Computed values

DFT-r2SCAN gives Ti2Sn [P63/mmc] (-3% uniaxial strain along [11-20]) a density of states within about 0.2 eV of the Fermi level of 0.512 states/eV per atom, an energy relative to the unstrained cell of 8.997 meV/atom and a uniaxial stress, positive in tension of -5.115 GPa.

DFT-r2SCAN gives Sr2PtCoSi2 [No. 115] ((001) in-plane biaxial strain of +1.6%, no out-of-plane cell relaxation) a density of states within about 0.2 eV of the Fermi level of 0.596 states/eV per atom and a mean in-plane stress, positive in tension of 1.767 GPa.

DFT-r2SCAN predicts that Mn5CuGe2 [No. 38] (uniaxial [010] strain of -3%, laterally clamped) has a density of states within about 0.2 eV of the Fermi level of 0.622 states/eV per atom, a spin polarisation near the Fermi level of -28.61 %, a largest spin moment on one atom of 3.338 μB, an energy relative to the unstrained cell of 24.37 meV/atom and a uniaxial stress, positive in tension of -8.147 GPa.

DFT-HSE06 gives TiPdGe [No. 189] (uniaxial [0001] strain of +2.4%, laterally clamped) a density of states within about 0.2 eV of the Fermi level of 0.274 states/eV per atom, an energy relative to the unstrained cell of 5.907 meV/atom and a uniaxial stress, positive in tension of 4.917 GPa.